Ga6SSeTe (No. 8) by PBEsol -> density 5.787 g/cm³, mean distance to the nearest neighbour 2.668 Å, lattice constant a 11.91 Å, lattice constant b 3.840 Å, lattice constant c 8.250 Å, β of the conventional cell 92.86 °
B$_2$GaIn$_2$NP$_4$ (Imm2) by r2SCAN -> volume 16 Å³/atom
S$_3$Se$_2$Sn$_3$Te (P3m1) by PET-MAD-S 1.6 (machine-learned potential) (remark: doubtful: it includes the strain energy of another functional's geometry) -> formation energy -0.4 eV/atom
SrC2 (C2/m) by HSE06 -> mean electron effective mass 0.51 m_e